Simulation summary

Calculations on ordered MoS1.5Te0.5 (P-6m2, no. 187) (+2% biaxial strain in the (0001) plane, other dimensions held) with PBE+D3(BJ) yield a mean nearest-neighbor separation of 2.498 angstrom, a minimum first-shell distance around S of 2.433 angstrom and a distance from S to its farthest first-shell neighbor of 2.435 angstrom.